MoO2Br2* + Si* → MoO2Br* + SiBr* on Mo(110) was studied in harmonic transition-state theory on rev-vdW-DF2 (remark: this method missed its lab check on barriers; a lower path, on which other bonds change too, may exist), where its lg(k_f/s⁻¹) at 200 °C, site-normalised, unit coverages equals -0.3, its lg(k_f/s⁻¹) at 300 °C, site-normalised, unit coverages equals 1.9, its lg(k_f/s⁻¹) at 400 °C, site-normalised, unit coverages equals 3.5 and its log10 of the reverse rate constant in s⁻¹ at 300 °C, per site at unit coverages equals 8.7. the reaction (CH3)3CNH* → (CH3)3CN* + H* on Si-terminated hexagonal MoSi2(10-11) was studied in harmonic transition-state theory on optB88-vdW//rev-vdW-DF2 (remark: the same calculation in rev-vdW-DF2 missed its lab check on barriers), where its log10 k_f(200 °C) in s⁻¹ equals 3.4, its log10 k_f(300 °C) in s⁻¹ equals 5.2, its log10 k_f(400 °C) in s⁻¹ equals 6.5 and its log10 of the reverse rate constant in s⁻¹ at 300 °C, per site at unit coverages equals 3.7. Within harmonic transition-state theory on RPBE//rev-vdW-DF2, the reaction Ru(Me-amd)* + O* → Ru(CH3NC(CH3)NCH2)* + OH* on Ru(10-11) (Me-amd: N,N'-dimethylacetamidinate) is found to have a lg(k_f/s⁻¹) at 200 °C, site-normalised, unit coverages of -2.2, a lg(k_f/s⁻¹) at 300 °C, site-normalised, unit coverages of 0.4, a lg(k_f/s⁻¹) at 400 °C, site-normalised, unit coverages of 2.2 and a log10 of the reverse rate constant in s⁻¹ at 300 °C, per site at unit coverages of -1.1. Within harmonic transition-state theory on RPBE//rev-vdW-DF2, CHCH(O)CHC* + O* → CCHCH(C)O* + OH* on Ir(111) (remark: a much lower path may exist) is found to have a lg(k_f/s⁻¹) at 200 °C, site-normalised, unit coverages of -0.8, a lg(k_f/s⁻¹) at 300 °C, site-normalised, unit coverages of 1.7, a lg(k_f/s⁻¹) at 400 °C, site-normalised, unit coverages of 3.5 and a log10 of the reverse rate constant in s⁻¹ at 300 °C, per site at unit coverages of 3.4. Within harmonic transition-state theory on r²SCAN+rVV10//rev-vdW-DF2, the reaction Ti(N(CH3)2)2(CH3)Cl* + H* → Ti(N(CH3)2)2Cl* + CH4* on Al-terminated γ-TiAl(110) (remark: the same calculation in rev-vdW-DF2 missed its lab check on barriers; the slab's lower magnetic state isn't used) is found to have a lg(k_f/s⁻¹) at 200 °C, site-normalised, unit coverages of -1.0, a lg(k_f/s⁻¹) at 300 °C, site-normalised, unit coverages of 1.6, a lg(k_f/s⁻¹) at 400 °C, site-normalised, unit coverages of 3.4 and a log10 of the reverse rate constant in s⁻¹ at 300 °C, per site at unit coverages of -3.1. Within harmonic transition-state theory on r²SCAN+rVV10//rev-vdW-DF2, H elimination from adsorbed cyclo[CCHCHCHCHCH] to adsorbed cyclo[CCCHCHCHCH] plus adsorbed H on the Si-terminated Mo3Si(110) surface (remark: the same calculation in rev-vdW-DF2 missed its lab check on barriers) is found to have a log10 k_f(200 °C) in s⁻¹ of 5.7, a log10 k_f(300 °C) in s⁻¹ of 7.1, a log10 k_f(400 °C) in s⁻¹ of 8.0 and a log10 of the reverse rate constant in s⁻¹ at 300 °C, per site at unit coverages of 9.5. Within harmonic transition-state theory on optB88-vdW//rev-vdW-DF2, the reaction Al(CH3CH(CH2)CH3)2(dmap)* → Al(CH3CH(CH2)CH3)(dmap)* + CH3CH(CH2)CH3* on Al/Ni-terminated NiAl(110) (dmap: 1-dimethylamino-2-propoxide) (remark: the same calculation in rev-vdW-DF2 missed its lab check on barriers) is found to have a log10 k_f(200 °C) in s⁻¹ of 7.4, a log10 k_f(300 °C) in s⁻¹ of 8.2, a log10 k_f(400 °C) in s⁻¹ of 8.9, a log10 of the reverse rate constant in s⁻¹ at 300 °C, per site at unit coverages of 8.2 and a log10 of the reaction probability per incident gas molecule at 300 °C of 0.0. the decomposition of Co(CO)3* to Co(CO)2* + CO* on Si-terminated CoSi2(111) with an overlayer of 16.1 Si atoms nm⁻² (1.12 nm² of surface per periodic cell) was studied in harmonic transition-state theory on RPBE//rev-vdW-DF2, where its log10 k_f(200 °C) in s⁻¹ equals 9.4, its log10 k_f(300 °C) in s⁻¹ equals 10.0, its log10 k_f(400 °C) in s⁻¹ equals 10.4 and its log10 of the reverse rate constant in s⁻¹ at 300 °C, per site at unit coverages equals 8.8. Within harmonic transition-state theory on optB88-vdW//rev-vdW-DF2, COOH* → CO* + OH* on the Si-terminated C49-TiSi2(021) surface (a < c < b) (remark: the same calculation in rev-vdW-DF2 missed its lab check on barriers) is found to have a log10 k_f(200 °C) in s⁻¹ of 6.1, a log10 k_f(300 °C) in s⁻¹ of 7.5, a log10 k_f(400 °C) in s⁻¹ of 8.5 and a log10 of the reverse rate constant in s⁻¹ at 300 °C, per site at unit coverages of -0.8. Within harmonic transition-state theory on rev-vdW-DF2, *CH3C(O)CHCHCHCH → *CH3C(O)CHCHCHC + *H over Rh(211) (remark: this method missed its lab check on barriers) is found to have a log10 k_f(200 °C) in s⁻¹ of 11.7, a log10 k_f(300 °C) in s⁻¹ of 11.9, a log10 k_f(400 °C) in s⁻¹ of 12.1 and a log10 of the reverse rate constant in s⁻¹ at 300 °C, per site at unit coverages of 5.4. Within harmonic transition-state theory on optB88-vdW//rev-vdW-DF2, the reaction Al(C2H5)2* + ScCl3* → Al(C2H5)2Cl* + ScCl2* on Al/Sc-terminated Al3Sc(111) (remark: the same calculation in rev-vdW-DF2 missed its lab check on barriers; a lower path, on which other bonds change too, may exist; only an estimate, as no saddle converged) is found to have a lg(k_f/s⁻¹) at 200 °C, site-normalised, unit coverages of 1.4, a lg(k_f/s⁻¹) at 300 °C, site-normalised, unit coverages of 3.3, a lg(k_f/s⁻¹) at 400 °C, site-normalised, unit coverages of 4.6 and a log10 of the reverse rate constant in s⁻¹ at 300 °C, per site at unit coverages of 9.3. Within harmonic transition-state theory on RPBE//rev-vdW-DF2, *CH3NCH2 → *CH2NCH2 + *H over Cu(111) is found to have a log10 k_f(200 °C) in s⁻¹ of -2.1, a log10 k_f(300 °C) in s⁻¹ of 0.4, a log10 k_f(400 °C) in s⁻¹ of 2.1, a log10 of the reverse rate constant in s⁻¹ at 300 °C, per site at unit coverages of 8.2 and a log10 of the reaction probability per incident gas molecule at 300 °C of -16.4. Within harmonic transition-state theory on r²SCAN+rVV10//rev-vdW-DF2, Mo(NH2)F* → Mo(HF)(NH)* on the Mo/N-terminated β-Mo2N(001) surface (remark: the same calculation in rev-vdW-DF2 missed its lab check on barriers) is found to have a log10 k_f(200 °C) in s⁻¹ of -11.9, a log10 k_f(300 °C) in s⁻¹ of -7.2, a log10 k_f(400 °C) in s⁻¹ of -3.9 and a base-10 logarithm of the reverse reaction rate constant in s⁻¹ at 300 °C of 9.8. Within harmonic transition-state theory on RPBE//rev-vdW-DF2, HCl* → Cl* + H* on Co(0001) (remark: the path may rise further; only an estimate, as no saddle converged; the reactant is unbound in this method, so this means little) is found to have a log10 k_f(200 °C) in s⁻¹ of 9.2, a log10 k_f(300 °C) in s⁻¹ of 9.6 and a log10 k_f(400 °C) in s⁻¹ of 9.9. the decomposition CH3CH2CH2* → CH3CH2CH* + H* over Si-terminated IrSi(011), indexed with b < a < c was studied in harmonic transition-state theory on RPBE//rev-vdW-DF2, where its log10 k_f(200 °C) in s⁻¹ equals 1.4, its log10 k_f(300 °C) in s⁻¹ equals 3.4, its log10 k_f(400 °C) in s⁻¹ equals 4.9 and its log10 of the reverse rate constant in s⁻¹ at 300 °C, per site at unit coverages equals 9.5. the formation of Ru(CH3CH(CH2)CH3)F4* and Al(CH3CH(CH2)CH3)2F* from RuF4* and Al(CH3CH(CH2)CH3)3F* on the Al-terminated (100) facet of RuAl was studied in harmonic transition-state theory on rev-vdW-DF2 (remark: this method missed its lab check on barriers; the barrier may be too low, as DFT didn't follow the whole path), where its lg(k_f/s⁻¹) at 200 °C, site-normalised, unit coverages equals 0.4, its lg(k_f/s⁻¹) at 300 °C, site-normalised, unit coverages equals 2.5, its lg(k_f/s⁻¹) at 400 °C, site-normalised, unit coverages equals 4.0 and its log10 of the reverse rate constant in s⁻¹ at 300 °C, per site at unit coverages equals 3.4. dissociation of adsorbed Si3H8 into adsorbed SiH3SiH2SiH2 and an adsorbed H atom on Ni-terminated δ-Ni2Si(100) (axes b < a < c) was studied in harmonic transition-state theory on optB88-vdW//rev-vdW-DF2 (remark: the same calculation in rev-vdW-DF2 missed its lab check on barriers; an adsorbate has partly split; the barrier may be too low, as DFT didn't follow the whole path; it probably has a faster way to split), where its log10 k_f(200 °C) in s⁻¹ equals 12.9, its log10 k_f(300 °C) in s⁻¹ equals 13.0, its log10 k_f(400 °C) in s⁻¹ equals 13.0 and its log10 of the reverse rate constant in s⁻¹ at 300 °C, per site at unit coverages equals 8.9. Within harmonic transition-state theory on RPBE//rev-vdW-DF2, the elementary step *NiCl → *Ni + *Cl on Ni(111) is found to have a log10 k_f(200 °C) in s⁻¹ of 8.5, a log10 k_f(300 °C) in s⁻¹ of 9.2, a log10 k_f(400 °C) in s⁻¹ of 9.6 and a log10 of the reverse rate constant in s⁻¹ at 300 °C, per site at unit coverages of 10.6. AlH2(CH3O)_ads → AlH(CH3O)_ads + H_ads on aluminum-terminated Al3Ta(110) was studied in harmonic transition-state theory on rev-vdW-DF2 (remark: this method missed its lab check on barriers), where its log10 k_f(200 °C) in s⁻¹ equals 6.6, its log10 k_f(300 °C) in s⁻¹ equals 7.9, its log10 k_f(400 °C) in s⁻¹ equals 8.8 and its log10 of the reaction probability per incident gas molecule at 300 °C equals 0.0.